rVV10 gives monoclinic C6FI2N3O6 (C2) a hole effective mass m_h* harmonically averaged over directions of 3.415 mₑ.
HSE06+D3 predicts that cubic Xe (Im-3m) (shear strain of +1.2% between the [001] and [110] directions) (remark: doubtful) has a hole effective mass m_h* harmonically averaged over directions of 2.061 mₑ.
r2SCAN+D3(BJ) gives hexaiodobenzene (C6I6) ((001) plane strained biaxially by -2.25%, remaining dimensions unchanged) a hole effective mass m_h* harmonically averaged over directions of 1.156 mₑ, an E_strained − E_unstrained of 2.794 meV per atom and a direction-averaged in-plane stress σ_ip (positive for tension) of -0.873 GPa.
r2SCAN+D4 predicts that orthorhombic C4H10N2O2 (Pnma) has a hole effective mass m_h* harmonically averaged over directions of 3.195 mₑ.
rSCAN gives trigonal PbMnMgF6 (P312) a hole effective mass m_h* harmonically averaged over directions of 5.223 mₑ and a largest on-site spin moment of 4.600 Bohr magnetons.
TASK gives AuAlSnSe4 (I-4) a hole effective mass m_h* harmonically averaged over directions of 0.400 mₑ.
PBEsol gives Ge6SSe3Te2 (P3m1) (+1% biaxial strain in the (0001) plane) (remark: doubtful: the gap is so narrow that the bands may be inverted) a hole effective mass m_h* harmonically averaged over directions of 0.125 mₑ.
r2SCAN+D3(BJ) gives monoclinic C12H16CdN2O8 (C2/m) (at p = 6 GPa) a hole effective mass m_h* harmonically averaged over directions of 2.359 mₑ.
MVS gives hexagonal SnHBr3 (P63) a hole effective mass m_h* harmonically averaged over directions of 3.027 mₑ.
BLYP gives trigonal BaZrV2O8 (P-3m1) (remark: doubtful) a hole effective mass m_h* harmonically averaged over directions of 2.153 mₑ.
HSE06+D3(BJ) predicts that orthorhombic C6H2Cl2N2O (P212121) (remark: doubtful) has a hole effective mass m_h* harmonically averaged over directions of 7.458 mₑ.
rVV10 gives monoclinic C4H5F2NO2 (P21/c) (at p = 4.5 GPa) (remark: doubtful) a hole effective mass m_h* harmonically averaged over directions of 7.300 mₑ.